LAK ΔSCF on r²SCAN geometries run on amorphous InGaZnO4 of low density (4.75 g/cm³), O atom (neighbours Ga at 1.82 Å (which has 4 O), Zn at 1.95 Å (4 O), In at 2.08 Å (5 O)), defect-free, quenched sample 4 (remark: not checked against measurements; a learned potential made the glass) finished: oxygen 1s core-level binding energy minus its mean value in the film without defects = 0.15 eV